First-principles data

MoS$_3$SeTi (#156), +1.5% biaxial strain in the (0001) plane by rev-vdW-DF2 -> out-of-plane strain normal to (0001) -0.624 %
Hf$_2$MoN$_4$Nb (#156), +0.8% biaxial strain in the (0001) plane by DFT (PBE) -> out-of-plane strain normal to (0001) -0.520 %
Li2TaNbO6 (R3), -1% biaxial strain in the (0001) plane by DFT (PBEsol) -> out-of-plane strain normal to (0001) 0.625 %
TaNb4P5 (P-6m2), +2% biaxial strain in the (0001) plane by DFT (PBEsol) -> out-of-plane strain normal to (0001) -1.598 %